| formula | space group | case | method | remark | result |
|---|---|---|---|---|---|
| indium gallium oxide (amorphous, 1 In per 1 Ga) | - | O atom (bonded to 3 In; to 3 In and 1 Ga without the defect; 3.36 Å from the defect) at an O vacancy (charge 0; the missing O was bonded to 1 In and 2 Ga; nearest metals Ga at 1.7 Å, Ga at 1.7 Å, In at 2.5 Å, In at 2.9 Å and Ga at 3.2 Å) | r²SCAN | not checked against measurements; a learned potential made the glass; with the core hole its sign may differ | initial-state O 1s binding-energy shift (relative to its element's mean in the defect-free film) -0.56 eV; initial-state O 1s binding-energy shift (relative to the same atom without the defect) -0.25 eV |
| 4H-SiC | - | interstitial hydrogen paired with a phosphorus atom occupying a silicon lattice site, 4H polytype, charge +1, spin 1/2, on the hexagonal site of Si, about C3v symmetry, nucleus: P with 1 H at 1.75 Å and 3 C at 1.77 Å, part of the defect and with the most spin | r2SCAN on HSE06 geometries | this charge is never the stable one; the isotropic part lacks core polarization | isotropic ³¹P hyperfine coupling a 522 MHz; axial ³¹P hyperfine coupling b (A∥ = a + 2b) 190 MHz |
| neutral H loss channel in DEA to gaseous CH3CCl3 leaving CCl3CH2⁻ as a loosely bound complex | - | parent molecule: 1,1,1-trichloroethane | ωB97M-V//ωB97X-D3(BJ) | not checked against measurements | thermochemical threshold energy at 0 K 0.90 eV |
| W in hcp Ru at the symmetric tilt grain boundary with boundary plane (10-13) and rotation axis [1-210] | - | area per solute atom of 0.67 nm² | r²SCAN | not checked against measurements; the host has moments that may be an artifact | free-surface segregation energy from a substitutional site in bulk Ru (negative if bound) (solute at its most stable site on either fracture surface) -0.26 eV |
| gaseous GeMe(NMe2) | - | name: (dimethylamido)(methyl)germanium | binary-encounter-Bethe (BEB) theory on Hartree-Fock orbitals with an ωB97M-V threshold | not checked against measurements | total electron-impact ionization cross section at 10 eV 0.549 Å²; total electron-impact ionization cross section at 12 eV 1.36 Å²; total electron-impact ionization cross section at 15 eV 2.73 Å²; total electron-impact ionization cross section at 20 eV 5.90 Å²; total electron-impact ionization cross section at 30 eV 10.4 Å²; total electron-impact ionization cross section at 50 eV 13.9 Å² |
| Y-doped, O-deficient tetragonal Hf0.5Zr0.5O2 (P42/nmc) with Y on 12.5% of cation sites and compensating vacancies on 3.12% of O sites | - | fully relaxed Hf14Zr14Y4O62 supercell, one special quasi-random structure | r2SCAN+rVV10 | - | effective coordination number of Y 7.8; mean bond length of Y 2.323 Å; effective coordination number of Hf 6.6; mean bond length of Hf 2.134 Å; effective coordination number of Zr 6.9; mean bond length of Zr 2.161 Å |
| gas-phase dissociative electron attachment e⁻ + InMe3(C2H4) → InMe3⁻ + C2H4 | - | - | CCSD(T)//ωB97X-D3(BJ) | not checked against measurements | thermochemical threshold energy at 0 K 0.00 eV |
| Si | Fd-3m | cleavage along the (210) plane, stepped cut, 6.66 Å × 10.18 Å cell with a cell angle of 103° | r²SCAN | not checked against measurements | relaxed work of separation (both faces together, for the lowest structure found in r2SCAN) 3.25 J/m² |
| CaCu5 | P6/mmm | (10-10) top surface, current along [0001], single crystal with fully diffuse surfaces | r2SCAN + a Boltzmann size-effect model | not checked against measurements; its bulk resistivity comes from a calculation that missed its lab check | thin-film resistivity at 295 K (5 nm thick) 8.26 μΩ cm; thin-film resistivity at 295 K (10 nm thick) 6.16 μΩ cm; thin-film resistivity at 295 K (20 nm thick) 4.99 μΩ cm |
| complexation equilibrium [Co(H2O)6]²⁺ + Cl⁻ ⇌ [CoCl(H2O)5]⁺ + H2O in water | - | - | ωB97M-V/C-PCM//B3LYP-D4 with no outer waters | the same calculation in ωB97M-V/SMD missed its lab check | log10 of the binding constant at 25 °C 6.4 |
| BF3 on clean CoSi2(111) with a Si-Co-Si trilayer termination | - | not dissociated, surface concentration 0.91E14 cm-2 | rev-vdW-DF2 | not checked against measurements; at best metastable, as a reacted form is lower in r2SCAN+rVV10 | adsorption energy (negative if bound) -0.20 eV |
| gaseous MoFCl3 | - | name: trichlorofluoromolybdenum | ωB97M-V//ωB97X-D3(BJ) | - | ground-state spin multiplicity 3 |
| Si-C cleavage by OH⁻(aq) in Si(OH)2F-CH2SiH3 (cluster model for SiC or SiCO) | - | microsolvated by 3 extra waters, 1 mol/L etchant, associative route | ωB97M-V/C-PCM//B3LYP-D4 | this method missed its lab check | Gibbs energy of the reactant complex relative to the separated reactants (25 °C) -23.1 kJ/mol; Gibbs energy of the first transition state relative to the separated reactants (Si-O forms and 2 H transfers, 25 °C) 28.2 kJ/mol; Gibbs energy of the intermediate relative to the separated reactants (adduct, 25 °C) -7.4 kJ/mol; Gibbs energy of the second transition state relative to the separated reactants (Si-C breaks and H transfer, 25 °C) 86.0 kJ/mol; Gibbs energy of the product complex relative to the separated reactants (25 °C) -96.8 kJ/mol |
| indium zinc oxide (amorphous, 1 In per 3 Zn) | - | In atom (bonded to 5 O; 3.77 Å from the defect) at interstitial H (charge -1; as H on metal; nearest metals Zn at 1.6 Å, Zn at 1.7 Å, Zn at 2.6 Å, Zn at 2.6 Å and Zn at 2.8 Å) | LAK on r2SCAN geometries | such values missed their lab check, which had only other elements; a learned potential made the glass; usually not the lowest form at this charge; includes a lasting rearrangement of the glass | quadrupole coupling C_Q of ¹¹⁵In -235 MHz |
| indium gallium oxide (amorphous, 1 In per 5 Ga) | - | metal atom (of those within 4 Å) whose 1s level changes most at interstitial H (charge +1) | r2SCAN ΔSCF | not checked against measurements; a learned potential made the glass; without the cell's charged background, about 0.2 eV higher per unit of positive charge; some sites include a lasting rearrangement of the glass | core-level Ga 2p binding-energy shift (relative to its element's mean in the defect-free film, mean over 7 sites where that is Ga) 0.22 eV; core-level Ga 2p binding-energy shift (relative to its element's mean in the defect-free film, lowest of 7 sites where that is Ga) -0.17 eV; core-level Ga 2p binding-energy shift (relative to its element's mean in the defect-free film, highest of 7 sites where that is Ga) 0.69 eV; core-level Ga 2p binding-energy shift (relative to its element's mean in the defect-free film, mean over the 4 sites where it's bonded to 4 O) 0.19 eV; core-level Ga 2p binding-energy shift (relative to its element's mean in the defect-free film, mean over the 3 sites where it's bonded to 5 O) 0.24 eV |
| addition of one electron and one H⁺ to [VOF2(HF)(H2O)2]⁺ to give [VF3(H2O)3]⁺ in aqueous solution | - | - | LC-ωPBE-D3(BJ)/SMD//B3LYP-D4 with no outer waters | the same calculation in ωB97M-V/SMD missed its lab check; the method's mean absolute error on like measurements is 0.44 V | standard reduction potential vs SHE 1.59 V |
| gallium zinc oxide (amorphous, 2 Ga per 1 Zn) | - | Ga atom (bonded to 4 O; 3.52 Å from the defect) at interstitial H (charge +1; as a hydroxyl; nearest metals Ga at 2.4 Å, Zn at 2.5 Å, Ga at 2.7 Å, Ga at 2.8 Å and Zn at 2.8 Å) | HSE06 on r2SCAN geometries | such values missed their lab check; a learned potential made the glass | quadrupole coupling C_Q of ⁷¹Ga 23.1 MHz |
| the reaction CH3N(CH2)CHO* → CH3NCHO* + CH2* on Cu(111) | - | - | optB88-vdW//rev-vdW-DF2 | the same calculation in rev-vdW-DF2 missed its lab check | activation barrier from the adsorbed reactant 1.27 eV |
| CNH2* dissociation into NH2* and C* on the Al-terminated Al3Ti(110) surface | - | - | harmonic transition-state theory on RPBE//rev-vdW-DF2 | - | log10 of the forward rate constant in s⁻¹ (200 °C) 4.6; log10 of the forward rate constant in s⁻¹ (300 °C) 6.2; log10 of the forward rate constant in s⁻¹ (400 °C) 7.3 |
| otherwise clean Ge(001)-2×1, with one B atom as the first atom's partner in its dimer | - | reaction H* + H* → H2(g) (recombinative desorption) at neighbouring atoms of two dimers in one row (Ge-H and Ge-H), 2.56 nm² cell | transition-state theory on HSE06-D3(BJ)//r2SCAN+rVV10 | r2SCAN+rVV10 missed its lab check on barriers | log10 of the rate constant of crossing the barrier in s⁻¹ (300 °C) -0.8; log10 of the rate constant of crossing the barrier in s⁻¹ (400 °C) 1.3; log10 of the rate constant of crossing the barrier in s⁻¹ (500 °C) 2.9 |
| layered hexagonal phase of Al0.75Sc0.25N with a boron cation fraction of 8.33%, constrained to stay flat | - | in-plane lattice fixed to that of wurtzite (0001) at -1% biaxial strain, one Al32Sc12B4N48 special quasirandom structure | r2SCAN+rVV10 | not checked against measurements | lattice constant a 3.174 Å; lattice constant c 4.618 Å |
| TiN | Fm-3m | (9 -1 1) face, unreconstructed stepped surface with (100) terraces, edge termination favoured by PBEsol at midpoint chemical potentials, minimum coordination number 3 (on N), N-enriched by 0.5 atoms per period vs. bulk and terraces | PBEsol | not checked against measurements | surface energy (chemical potentials midway between the pure elements' limits) 1.91 J/m² |
| reaction Ru(PF3)* → Ru* + PF3* on Al-terminated RuAl(100) | - | - | optB88-vdW//rev-vdW-DF2 | this method puts whole depositions too far uphill; an adsorbate has partly split | reaction energy (each species adsorbed separately) -0.02 eV |
| F on Se's site in free-standing monolayer WSSe (Janus 2H) | - | - | dielectric-dependent range-separated hybrid r2SCAN | - | highest stable charge 1 e; lowest stable charge -1 e |